When the aqueous cleavage of the Si-C bond of Si(OH)F2-CH2SiH3 (a cluster model of SiC or SiCO) by water (helped by NH3) (plus 3 explicit H2O, etchant conc. 1 M, proceeding associatively) is calculated with r2SCAN-D4/SMD//B3LYP-D4 (remark: this method missed its lab check), the G(reactant complex) − G(separated reactants) at 25 °C is -8.3 kJ mol⁻¹, the free energy of TS1 (Si–O formation with H transfer) relative to the isolated reactants at 25 °C is 34.6 kJ mol⁻¹, the free energy ΔG of the reaction intermediate referenced to infinitely separated reactants (adduct, 25 °C) is -9.0 kJ mol⁻¹, the relative free energy of TS2 at 25 °C (Si-C cleavage and H transfer, separated reactants taken as zero) is 118.2 kJ mol⁻¹ and the relative Gibbs energy of the post-reaction complex (25 °C, separated reactants as zero) is -99.0 kJ mol⁻¹.
When the reaction Cr* + 3 F* + Al(CH3)3(g) → Cr vacancy + CrF2(CH3)(g) + AlF(CH3)2(g) at a top Cr atom (originally bonded to 5 F) on 5-fold site on the CrF3(01-12) surface (lateral cell area of 1.27 nm²) is calculated with r2SCAN+rVV10 (remark: this method missed its lab check on which materials etch; includes a rearrangement of the surface), the net reaction energy per atom removed is 5.52 eV.
When As on Mg's site in MgZn3Se4 (P-43m) (an ordered alloy, with the pure elements as reservoirs) is calculated with HSE06 (remark: not checked against measurements), the defect formation energy E^f for a mid-gap Fermi level is 4.00 eV, the most stable charge state with the Fermi level at midgap is 1 e, the ΔEf(q = +2) with the Fermi energy at the VBM is 2.31 eV, the ΔEf(q = +1) with the Fermi energy at the VBM is 2.68 eV, the ΔEf(q = 0) with the Fermi energy at the VBM is 4.59 eV and the ΔEf(q = -1) with the Fermi energy at the VBM is 6.89 eV.
When gaseous Mg(EtCp)(NH2) (name: amido(ethylcyclopentadienyl)magnesium) is calculated with PBE0-D3(BJ)//ωB97X-D3(BJ) (remark: not checked against measurements), the IP_vert is 7.76 eV and the first adiabatic ionization energy is 7.78 eV.
When the gas-phase dissociative ionization e⁻ + SeCl(NHtBu) → Se(NHtBu)⁺ + Cl + 2 e⁻ is calculated with PBE0-D3(BJ)//ωB97X-D3(BJ) (remark: not checked against measurements), the Eth (thermochemical, 0 K) is 10.37 eV.
We ran optB88-vdW on rev-vdW-DF2 geometries on an ordered monolayer of the carboxylic acid C12H22O2 (R-COOH → RCOO* + ½ H2, R = undec-10-enyl) on bare Ta(110) (3.72 molecules per nm², 2 per cell) (remark: not checked against measurements; a carboxylate has bent over, and binds through its carbon too) and found that its per-molecule reaction energy ΔEr (from the uncoated surface and gaseous reactant, ΔEr < 0 favorable) is -4.67 eV.
When the reaction N-H* + SiH3Me → N-SiH2Me* + H2 (first ligand exchange) on β-phase Si3N4(0001) at coverages of 6.0 NH2 nm⁻² and 6.0 NH nm⁻² (periodic cell with a 1.50 nm² cross section) is calculated with r2SCAN+rVV10 (remark: this method missed its lab check on barriers), the activation energy Ea measured from the adsorbed state is 1.46 eV, the ΔETS (vs. separated reactants) is 1.16 eV, the reverse activation barrier Ea,r with respect to the adsorbed products is 1.85 eV and the overall Ea (max. rise from any state to a later state, incl. desorption) is 1.46 eV.
When molybdenum substituted for aluminum at the coincidence interface of NiAl(110) and oxygen-terminated alpha-quartz SiO2(0001) (Γ = 1/1.74 atoms/nm², 15:8 interface supercell, twisted by 30°, SiO2 lattice strained 2.9% and 0.8%) is calculated with PBEsol (remark: the same calculation in r2SCAN missed its lab check; an idealized interface, with no sites tried inside the SiO2; the partner has distorted; the conductor would break within itself first; the fracture surfaces are metastable; the bare oxygen-rich face may have a lower form), the Rice-Wang strengthening energy per solute atom (positive = strengthening, negative = embrittling), solute remaining on the NiAl surface is 0.05 eV.
We ran r²SCAN on an O atom (bonded to 2 Ga and 1 Zn; 3.69 Å from the defect) at an O vacancy holding one H (charge -1; as H on metal; the missing O was bonded to 1 In, 2 Ga and 1 Zn; nearest metals Ga at 1.6 Å, Ga at 1.8 Å, Zn at 2.5 Å, In at 2.8 Å and Ga at 3.3 Å) in amorphous indium gallium zinc oxide with an atomic ratio of In:Ga:Zn = 2:3:1 (remark: not checked against measurements; a learned potential made the glass; metals trap two of the electrons, and in HSE06 such forms are almost never as stable as charge +1; without the cell's charged background, about 0.2 eV higher per unit of positive charge; with the core hole its sign may differ) and found that its ΔEB(O 1s, initial state) with respect to the pristine-film O average is -0.06 eV and its initial-state O 1s core-level shift (CLS) from the same atom's binding energy in the pristine structure is -0.16 eV.
When 2H-MoS2 (P63/mmc) with Ta on 3.12% of the Mo sites (5.8×10²⁰ cm⁻³) (bulk layered crystal, periodic array of neutral dopants, at the undoped r2SCAN+rVV10 lattice, no spin-orbit coupling) is calculated with r2SCAN on r2SCAN+rVV10 geometries (remark: the same calculation in HSE06 missed its lab check), the theoretical energy gap change of the dopant-free host with an equal number of holes in a homogeneous neutralizing background is 0.007 eV, the optical effective mass m*_opt of the dopant-free host with as many holes and a uniform neutralizing background is 0.848 m₀ and the unscreened plasma energy Ep of the host crystal with the same hole density compensated by jellium instead of dopant ions is 0.968 eV.
When BCl3 on the α-cristobalite SiO2(101) facet with 4.9 OCH3 moieties per nm² (molecular adsorbate, areal density 0.61 nm⁻²) is calculated with ωB97M-V//r2SCAN+rVV10 (remark: not checked against measurements; distant slab atoms move, so it may depend on the cell's size; at best metastable, as a reacted form is lower in r2SCAN+rVV10), the adsorption energy E_ads (negative = exothermic) is -0.74 eV.
We ran HSE06 at r2SCAN's lattice on a complex of an As vacancy and B at the Ga position (V_As–B_Ga) in cubic GaAs (charge +3, C3v symmetry, local vibrational mode: the highest of 2, 2-fold degenerate) and found that its harmonic mode frequency ω (64-site supercell, Brillouin zone sampled at one point) is 631 1/cm.
When perovskite CaTiO3 with 1 In for Ti and 1 F for O in 8 formula units (lowest arrangement found, stress-free, space group P1) is calculated with LDA (remark: not checked against measurements), the theoretical band gap is 2.22 eV.
When the reaction Ir(MeCp)(cod)* → Ir(cod)* + (MeCp)* on Ir(211) precovered with 7.7 CO per nm² (1.82 nm² cell, cod: 1,5-cyclooctadiene) is calculated with harmonic transition-state theory on rev-vdW-DF2 (remark: this method missed its lab check on clean surfaces' barriers; no saddle, and the path may rise further; may be too fast, as any rise to the separated fragments isn't counted), the log10 kf(200 °C) in s⁻¹ is 0.6, the log10 kf(300 °C) in s⁻¹ is 2.4, the log10 kf(400 °C) in s⁻¹ is 3.7 and the log10 of the reactive sticking probability at 300 °C, assuming no blocking by the layer is -4.8.
When an O atom (bonded to 3 In; 3.09 Å from the defect) at an O vacancy (charge +2; the missing O was bonded to 3 In; nearest metals In at 2.3 Å, In at 2.4 Å, In at 2.4 Å, In at 3.2 Å and In at 3.5 Å) in a-InZnO (In:Zn = 5:1) is calculated with r²SCAN (remark: not checked against measurements; a learned potential made the glass; without the cell's charged background, about 0.2 eV higher per unit of positive charge; with the core hole its sign may differ), the ΔEB(O 1s, initial state) with respect to the pristine-film O average is -0.07 eV and the initial-state O 1s core-level shift (CLS) from the same atom's binding energy in the pristine structure is 0.17 eV.
When S at the O position (S_O) in α-Al2O3 (q = +4, S relaxed into a vacancy–S_i-like complex, phonon–electron scattering omitted, n_def = 1 × 10^20 cm^-3, directional avg.) is calculated with PBEsol (partly with r2SCAN force constants) + T-matrix and Boltzmann transport (remark: the same calculation in r2SCAN missed its lab check on dopants that give free carriers; the defect's scattering is probably a little low), the κL reduction at room temperature is 38 % and the defect-induced thermal resistivity at room temperature is 17 m K/kW.